First-principles data

| compound | case | method | result |
|---|---|---|---|
| bare GaAs(110) | reaction H2O(g) → OH* + H* (dissociative adsorption; OH goes to the Ga atom and H to the As atom) at two bonded surface atoms (bare Ga and bare As), 1.35 nm² supercell | r2SCAN+rVV10 | Bader charge on the reacting As atom in the transition state -0.53 e; Bader charge on the reacting Ga atom in the transition state 1.02 e; Bader charge on the reacting O atom in the transition state -1.17 e; Bader charge on the reacting H atom in the transition state 0.11 e |
| bare InAs(110) | reaction GaCl3(g) → GaCl2* + Cl* (dissociative adsorption; GaCl2 goes to the As atom and Cl to the In atom) at two bonded surface atoms (bare In and bare As), 1.57 nm² supercell | r2SCAN+rVV10 | Bader charge on the reacting As atom in the transition state -0.76 e; Bader charge on the reacting In atom in the transition state 1.00 e; Bader charge on the reacting Ga atom in the transition state 1.24 e; Bader charge on the reacting Cl atom in the transition state -0.65 e |